{"formula": "amorphous Ga-Zn oxide (Ga:Zn = 5:1)", "case": "O atom (bonded to 2 Ga and 1 Zn; 3.27 Å from the defect) at interstitial H (charge +1; as a hydroxyl; nearest metals Ga at 2.4 Å, Ga at 2.5 Å, Ga at 2.5 Å, Zn at 3.0 Å and Ga at 3.1 Å)", "xc": "r2SCAN", "remark": "such values missed their lab check; a learned potential made the glass", "oxygen-17 quadrupolar coupling C_Q [MHz]": -4.52, "EFG asymmetry parameter η": 0.83}
{"formula": "corundum (Al₂O₃)", "case": "O-site C next to a H interstitial, net spin moment: 0 μB for charge +3, 1 μB for charge +2, metastable defect configuration for charge +2", "xc": "DD-r2SCAN", "remark": "it has rearranged away from the named sites; one charge is never the lowest (negative U); one vibration describes it poorly; such values missed their lab check", "dimensionless Huang–Rhys coupling constant S for the defect relaxing in charge state +3 from its charge +2 geometry": 35, "effective vibrational energy ħΩ of the charge +3 state along the +3/+2 configuration coordinate [meV]": 91, "dimensionless Huang–Rhys coupling constant S for the defect relaxing in charge state +2 from its charge +3 geometry": 71, "effective vibrational energy ħΩ of the charge +2 state along the +3/+2 configuration coordinate [meV]": 60}
{"formula": "a-InGaO (In:Ga = 1:5)", "case": "O atom (neighbours Ga at 1.81 Å (which has 4 O), Ga at 1.82 Å (4 O), In at 2.13 Å (6 O)), melt-quench model no. 4, without defects", "xc": "r2SCAN", "remark": "not checked against measurements; a learned potential made the glass", "initial-state chemical shift of the O 1s binding energy from its mean in the defect-free film [eV]": -0.24}
{"formula": "otherwise H-covered cubic SiC(001)-2×1 (3C polytype)", "case": "reaction SiHCl3(g) → SiHCl2* + Cl* (dissociative adsorption) at the two atoms of one dimer (bare Si and bare Si), in-plane supercell area 1.52 nm²", "xc": "r2SCAN+rVV10", "ZPE(TS) − ZPE(adsorbed state) [eV]": -0.01, "ZPE correction to the transition state energy, referenced to the separated reactants [eV]": 0.01, "zero-point vibrational contribution to ΔE_ads in the pre-reaction state [eV]": 0.02, "zero-point correction to ΔE_rxn, from the separated reactants to the product [eV]": 0.06}
{"formula": "bond-cleaving attack of HF, accompanied by H₃PO₄, on the Si–N bond of the Si3N4 cluster model Si(NHSiH₃)(NH₂)₂-NHSiH₃ in water", "case": "3 extra explicit H2O, [preassociated etchant] = 1 M, associative mechanism", "xc": "r2SCAN-D4/SMD//B3LYP-D4", "remark": "this method missed its lab check", "G(reactant complex) − G(separated reactants) at 25 °C [kJ/mol]": -14.2, "G(TS1) − G(separated reactants) for Si–F formation at 25 °C [kJ/mol]": 0.4, "free energy of intermediate 1 (adduct) at 25 °C with respect to the separated reactants [kJ/mol]": -81.2, "ΔG of TS2 vs. separated reactants (Si–O formation, 25 °C) [kJ/mol]": -42.3, "Gibbs free energy change from the separated reactants to the second intermediate, an adduct, at 25 °C [kJ/mol]": -64.0, "Gibbs free energy change at 25 °C from the separated reactants to the third transition state (2 H transfers) [kJ/mol]": -61.1}
{"formula": "Ga at the Cu(111)/TiN(111) coincidence interface with N-terminated TiN", "case": "substituting on the most compressed Cu site, one solute atom per 0.66 nm², matched at 4:3 surface cells, rotated by 30°, TiN strained by -2.4% and -2.4%", "xc": "r2SCAN", "remark": "not checked against measurements; an idealized interface, with no sites tried inside the TiN", "impurity segregation energy with respect to the substitutional position in bulk Cu (negative = attractive) [eV]": 0.13}
{"formula": "Ge(100)-(2×1), with one H on each dimer atom", "case": "those unreacted Ge-H bonds that were held in place (6 per cell) around the step Ge-H* + HfCl4 → Ge-HfCl3* + HCl, 1.3 nm² cell", "xc": "finite-field PBEsol", "remark": "not checked against measurements; each bond is taken as a local mode", "total IR int. of their str. modes (before step, out-of-plane E-field) [km/mol]": 151}
{"formula": "amorphous In-Ga oxide (In:Ga = 2:1)", "case": "O atom (bonded to 2 In and 1 Ga; 3.55 Å from the defect) at an O vacancy holding one H (charge +1; as H on metal; the missing O was bonded to 2 In and 1 Ga; nearest metals Ga at 2.0 Å, In at 2.1 Å, In at 2.2 Å, In at 3.4 Å and In at 3.6 Å)", "xc": "LAK on r2SCAN geometries", "remark": "such values missed their lab check; a learned potential made the glass; includes a lasting rearrangement of the glass", "oxygen-17 quadrupolar coupling C_Q [MHz]": 4.37}
{"formula": "reaction Co(tmeda)Cl2* → Co(CH3N(CH3)CH2CHN(CH3)CH3)Cl2* + H* on Si-terminated CoSi2(111) precovered with 6.1 Co per nm²", "case": "1.49 nm² cell, tmeda: tetramethylethylenediamine", "xc": "r2SCAN+rVV10//rev-vdW-DF2", "remark": "the same calculation in rev-vdW-DF2 missed its lab check on clean surfaces' barriers; the barrier may be too high, as the path starts above the reactants' lowest state; the clean surface was searched harder than the layer; the clean surface's value is doubtful", "TS energy shift, covered minus clean surface, gas-referenced [eV]": -0.20}
{"formula": "MoF₆ adsorbed on Mo(321) with a precoverage of 7.2 CO nm⁻²", "case": "slab cell with a surface area of 1.11 nm²", "xc": "r2SCAN+rVV10//rev-vdW-DF2", "remark": "the same calculation in rev-vdW-DF2 missed its lab check on clean surfaces; the layer rearranges into a higher form than its reference, and a lower one may exist; an adsorbed state may be short-lived", "surface binding energy of the adsorbate, Eb (negative if bound) [eV]": -2.57}
{"formula": "low-cristobalite SiO₂ (101) facet terminated by single silanols at 4.9/nm²", "case": "surface O atom (bonded to H and Si, and to Ni of the adsorbate; 0.3 Å below the adsorbate-free surface's top heavy atom) beside the adsorbed product of the step O-Ni(C5H5)* + H2S → O-Ni(SH)* + CpH (earlier: NiCp2 binds at O-H and loses Cp as CpH), adsorbed at an areal density of 0.61/nm²", "xc": "PBEsol ΔSCF on r2SCAN+rVV10 geometries", "remark": "its lab check passed, but had no case like this; the product may have lower forms", "O 1s BE (vs. E_vac of the adsorbate-free surface, one-point calibration to experiment) [eV]": 539.64, "ΔBE(O 1s) vs. the substrate peak [eV]": 1.70}
{"formula": "Cd-doped wurtzite ZnO with Cd on 25% of cation sites", "case": "biaxially strained (+3%) (0001) film, single Zn₃₆Cd₁₂O₄₈ SQS, coherent polarization reversal through the layered hexagonal phase", "xc": "r2SCAN+rVV10", "average anion displacement relative to the cations [angstrom]": 0.984, "path-averaged dynamical charge of the anion [e]": -2.10}